gallium zinc oxide (amorphous, 1 Ga per 5 Zn), O atom (bonded to 1 Ga and 3 Zn at 1.84 to 2.09 Å), undefected host, quenched structure no. 6 by LAK on r²SCAN geometries (remark: such values missed their lab check; a learned potential made the glass; the sign means little, as η is near 1) -> C_Q(¹⁷O) 2.99 MHz
sapphire (Al2O3), Ta interstitial (Ta(i)), charge 0, spin 1/2, about C1 symmetry, nucleus: O with 4 Al at 1.85 to 2.09 Å, 3.16 Å from the atom with the most spin by HSE06 -> p-orbital spin population in the atom's PAW sphere 0.009 electrons
O dangling bond (one Si neighbour) near the interface of SiO2 on Si-matched strained Si0.75Ge0.25(110), 5.7 Å into the amorphous SiO2 from interface 1, total charge 0, reaction: O-H + H′2 → O-H′ + HH′ by HSE06 + transition-state theory with a kT/h prefactor (remark: one path at one site in one model; this method missed its lab check) -> log₁₀ of the forward reaction rate (s⁻¹) including zero-point energy at 125 °C -21.9, log₁₀ of the forward reaction rate (s⁻¹) including zero-point energy at 400 °C -7.5, log10 k_r (s⁻¹, ZPE-corrected, T = 125 °C) -21.9, log10 k_r (s⁻¹, ZPE-corrected, T = 400 °C) -7.5
rutile GeO2, O-site N (NO), net spin moment: 1 μB for charge 0, 0 μB for charge -1 by r²SCAN (remark: from an extrapolated curve; such barriers missed their lab check, and real ones can be far lower) -> classical hole trapping barrier from configuration-coordinate potential energy curves, defect charge -1 before capture 0.03 eV